Simulation summary

At the HSE06 + spin-orbit coupling level, the GaAs/In$_{0.0625}$Ga$_{0.9375}$As$_{0.8125}$P$_{0.1875}$ heterojunction, coherently strained to (001)-oriented GaAs shows an electron barrier from the first layer into the second of 0.023 eV, a hole barrier from the first layer into the second of 0.066 eV, a calculated first layer's gap of 1.304 eV and a calculated second layer's gap of 1.393 eV.

According to dielectric-dependent PBE0, amorphous Zr0.7La0.3O1.85 on monolayer MoS2 (remark: a learned potential made the glass; this method failed its lab check) has a calculated insulator gap of 5.726 eV.

At the HSE06 + spin-orbit coupling level, Al0.125Ga0.875N/In0.3125Al0.5625Ga0.125N on ZnO(0001) shows an electron barrier from the first layer into the second of -0.296 eV and a calculated first layer's gap of 3.247 eV.

At the r2SCAN+rVV10 level, Fm-3m YSe(100) on Fm-3m CrN(100) (remark: this method failed a lab check: work of separation) shows a work of separation of 1.61 J/m².

According to r2SCAN+rVV10 with HSE06 band edges, the MoN(10$\bar{1}$0) [P6$_{3}$mc]/VFeSb(100) [F$\bar{4}$3m] contact (remark: this method failed a lab check: a barrier's change between two metals on one substrate) has an electron barrier of 0.78 eV and a hole barrier of 0.66 eV.

At the r2SCAN+rVV10 level, an Al$_{2}$O$_{3}$(01$\bar{1}$2) [R$\bar{3}$c]/SiO$_{2}$(001) [P4$_{1}$2$_{1}$2] stack shows a shortest distance across of 1.68 Å and an interface dipole of -2.01 eV.

At the HSE06 + spin-orbit coupling level, the InP/In$_{0.875}$Ga$_{0.125}$As$_{0.6875}$P$_{0.3125}$ heterojunction, coherently strained to (001)-oriented InP shows an electron barrier from the first layer into the second of -0.315 eV, a hole barrier from the first layer into the second of -0.401 eV, a calculated first layer's gap of 1.384 eV and a calculated second layer's gap of 0.668 eV.

At the r2SCAN+rVV10 with HSE06 band edges level, a Ga$_{2}$AsP(112) [P$\bar{4}$m2] [zincblende (110)]/GaN(110) [F$\bar{4}$3m] stack shows a valence offset (film less substrate) of 1.48 eV and a conduction offset (film less substrate) of 0.23 eV.

According to r2SCAN+rVV10 with HSE06 band edges, a Ga$_{2}$Se$_{3}$(010) [Cc]/Ho$_{2}$O$_{3}$(110) [Ia$\bar{3}$] stack (remark: 4f levels left out) has a valence offset (film less substrate) of 2.65 eV and a conduction offset (film less substrate) of -0.83 eV.

According to dielectric-dependent PBE0, amorphous Mg0.9Ta0.1O0.84N0.21 on GaN (remark: a learned potential made the glass) has a calculated insulator gap of 4.460 eV.

At the r2SCAN+rVV10 level, a Ni$_{3}$Se$_{2}$(10$\bar{1}$1) [R32]/NdGa$_{2}$(10$\bar{1}$2) [P6/mmm] stack shows a work of separation of 2.63 J/m², a shortest distance across of 2.35 Å and a contact potential of 1.85 eV.

At the r2SCAN+rVV10 level, Na(110)/LiF(001) shows a spacing of 3.07 Å.